Simulation summary

Within r2SCAN meta-GGA, the Y-Ni-Ga compound Y₃Ni₇Ga₂ [R-3m, No. 166] is found to have a ΔH_f of -0.48 eV/atom.
Within r2SCAN meta-GGA, the Nb-W-Mo compound Nb₆WMo₅ [Immm, No. 71] is found to have a ΔH_f of -0.11 eV/atom.
Within r²SCAN+rVV10, K2Sc2PaSe6 [C2/m] is found to have a ΔH_f of -1.81 eV/atom.
AuSbTe₄ [C2/m, No. 12] was studied in r²SCAN+rVV10, where its ΔH_f equals -0.01 eV/atom.
Within r²SCAN+rVV10, CsGaPu₂Cl₈ (cesium gallium plutonium chloride) [P2/m, No. 10] is found to have a ΔH_f of -2.14 eV/atom.
the Ce-Pd-In compound Ce₂PdIn₈ [P4/mmm, No. 123] was studied in r2SCAN meta-GGA, where its ΔH_f equals -0.56 eV/atom.
Within r2SCAN meta-GGA, Cu₅SnO₄(BO₃)₂ [P2₁/c, No. 14] is found to have a ΔH_f of -1.43 eV/atom.
Within r²SCAN+rVV10, BaPtSb2 [Cmcm] is found to have a ΔH_f of -0.95 eV/atom.
Ba₆N₃H₂Cl [P-3m1, No. 164] was studied in r²SCAN+rVV10, where its ΔH_f equals -1.03 eV/atom.
Within r2SCAN meta-GGA, Y3Co4B4C3 [I4/mmm] is found to have a ΔH_f of -0.43 eV/atom.
Within r2SCAN meta-GGA, LaFe₄B (lanthanum iron boride) [P6/mmm, No. 191] is found to have a ΔH_f of -0.03 eV/atom.
Within r²SCAN+rVV10, C₈H₁₀CdClN₅O₂S₂ [P2₁, No. 4] is found to have a ΔH_f of -0.31 eV/atom.
La₂IrS (lanthanum iridium sulfide) [R-3m, No. 166] was studied in r²SCAN+rVV10, where its ΔH_f equals -1.55 eV/atom.
Within r2SCAN meta-GGA, ordered Hf₀.₅Ti₀.₅Mn [P4/mmm, No. 123] is found to have a ΔH_f of -0.03 eV/atom.
Y₃GaC (yttrium gallium carbide) [Imma, No. 74] was studied in r2SCAN meta-GGA, where its ΔH_f equals -0.61 eV/atom.
Sb₃SeBr₇ [P3m1, No. 156] was studied in r²SCAN+rVV10, where its ΔH_f equals -0.58 eV/atom.
Within r2SCAN meta-GGA, BaPt2In2 [I4/mmm] is found to have a ΔH_f of -0.72 eV/atom.
Within r2SCAN meta-GGA, the Y-Ni-Rh compound Y₂NiRh [Fm-3m, No. 225] is found to have a ΔH_f of -0.59 eV/atom.
C₇H₂NBr₂Cl [P2₁/m, No. 11] was studied in r²SCAN+rVV10, where its ΔH_f equals 0.13 eV/atom.
Within r2SCAN meta-GGA, NaLa(SeO3)2 [P21/c] is found to have a ΔH_f of -1.91 eV/atom.
Within r2SCAN meta-GGA, Ba₂Pt₆SiSb [C2/m, No. 12] is found to have a ΔH_f of -0.81 eV/atom.
Within r²SCAN+rVV10, Sr₅Si₂As₆ [Pbam, No. 55] is found to have a ΔH_f of -1.04 eV/atom.
CsCl-type TbZn was studied in r2SCAN meta-GGA, where its ΔH_f equals -0.39 eV/atom.
Within r²SCAN+rVV10, Ba₂IrInN (barium iridium indium nitride) [P4/mmm, No. 123] is found to have a ΔH_f of -0.57 eV/atom.
Within r2SCAN meta-GGA, Ca₂Sc₄As₃O₂ [I4/mmm, No. 139] is found to have a ΔH_f of -2.08 eV/atom.
Within r2SCAN meta-GGA, HT-YbPdSb is found to have a ΔH_f of -1.07 eV/atom.
the Ca-Zn-Sn compound Ca₆Zn₂Sn [Immm, No. 71] was studied in r2SCAN meta-GGA, where its ΔH_f equals -0.34 eV/atom.
Within r2SCAN meta-GGA, Ni₃Zn₃Ge (nickel zinc germanide) [R-3m, No. 166] is found to have a ΔH_f of -0.19 eV/atom.
the Ca-Ru-Al compound CaRuAl₄ [Pmma, No. 51] was studied in r2SCAN meta-GGA, where its ΔH_f equals -0.48 eV/atom.
Hf₄Ni₃As₈ (hafnium nickel arsenide) [P-4m2, No. 115] was studied in r2SCAN meta-GGA, where its ΔH_f equals -0.73 eV/atom.
Within r2SCAN meta-GGA, LaNiZn2Ga [P4/mmm] is found to have a ΔH_f of -0.40 eV/atom.
Within r²SCAN+U, Tl₄CePu₃O₁₂ (thallium cerium plutonium oxide) [C2/m, No. 12] is found to have a ΔH_f of -2.35 eV/atom.